Calculated properties

compound & space group & system & functional & remark & result \\
\hline
Co2NiSn & P4/mmm, tetragonal & - & optB86b-vdW & - & lowest optical phonon at the zone centre (negative if imaginary) 105.9 cm⁻¹ \\
Sc6AlSn & P4/mmm, tetragonal & +3% shear, axes [001] and [100] & r²SCAN & - & density of states within about 0.2 eV of the Fermi level 1.693 states/eV per atom; energy relative to the unstrained cell 3.357 meV/atom; shear stress 1.552 GPa \\
C4H4I2ZnN2 & C2/c, monoclinic & using the C4H4I2HgN2 cell parameters & DD-r²SCANH+SOC & - & calculated smallest direct gap 3.801 eV \\
BaLa2Co & R-3m, rhombohedral & - & AM05 & - & calculated band gap 0.00 eV \\
cesium hexafluoroosmate(V) & R-3m, rhombohedral & +1% axial strain in the [1-100] direction & DD-RSH-CAM & - & net magnetic moment 0.38 μB per atom \\
UAu4Al & F-43m, cubic & - & r²SCAN & - & net magnetic moment 0.50 μB per atom \\
C5H7N11O6 & P-1, triclinic & - & rVV10 & - & calculated band gap 1.51 eV \\
Ta2MoPt & P4/mmm & - & HSE06 & - & density of states within about 0.2 eV of the Fermi level 0.711 states/eV per atom; mean Fermi velocity 4.428 10⁵ m/s \\
Ba4NiAgO8 & Cmmm, orthorhombic & -1% axial strain in the [100] direction & r²SCAN & - & net magnetic moment 0.05 μB per atom \\
HgSnF6 & R-3, rhombohedral & - & GW (G0W0 from HSE06) & - & calculated band gap 6.38 eV \\
InGa2AuP4 & P-42m & - & LAK & - & density of states within about 0.2 eV of the Fermi level 0.418 states/eV per atom \\
BaPbI & R-3m, rhombohedral & - & rev-vdW-DF2 & - & formation energy -1.27 eV per atom \\
TiCrAs2 & Pmc21 & - & WC & - & calculated band gap 0.00 eV \\
TeAs2 & P-3m1, trigonal & P = 1 GPa & PET-MAD-S 1.6+D3(BJ) (machine-learned potential) & - & volume 24.8 Å³ per atom \\
Sr2Mg2SiGe & Ima2 & - & TM & doubtful: it includes the strain energy of another functional's geometry & energy relative to the P4mm order 0.213 meV/atom \\
W3VCrN5 & R3m, rhombohedral & P = 3 GPa & r²SCAN & not the ground state & net magnetic moment 0.49 μB per atom \\